First-principles data

| crystal | case | method | remark | result |
|---|---|---|---|---|
| fluorine incorporated in place of oxygen in an amorphous oxide of In, Ga and Zn in the atomic ratio 2:1:1 | O site originally coordinated by two Zn (1.99, 2.02 Å) and two In (2.15, 2.17 Å), Fermi level at the CBM, relative to ½F2 and ½O2 | HISS | a learned potential made the glass; not checked against measurements; one site in one model | formation energy at charge +1 -0.42 eV |
| gas-phase reaction P(NiPr2)3 → PH(NiPr2)2 + iPrN=CMe2 | - | r²SCAN-D4//PBE0-D3(BJ) | not checked against measurements | single-step enthalpy barrier at 298 K 294.7 kJ mol⁻¹ |
| unpassivated clean InN(11-20) surface | reaction Ga (adatom) + In (top layer) → Ga (top layer) + In (adatom) (incorporation of an adatom), in-plane supercell area 1.40 nm² | r²SCAN+rVV10 | includes a rearrangement of the surface | Bader charge of the Ga atom (in the top layer) 1.51 e |
| [Ti(OH)4(H2O)2](aq) + C4H6O5 ⇌ [Ti(C4H3O5)(OH)(H2O)2](aq) + 3 H2O | ligand, in any protonation state: L-malate | r²SCAN-D4/SMD//B3LYP-D4 with 12 explicit outer waters | not checked against measurements, and ωB97M-V/SMD's mean absolute error on binding constants is 1.8 log units | log K value for the reaction at 25 °C 9.4 |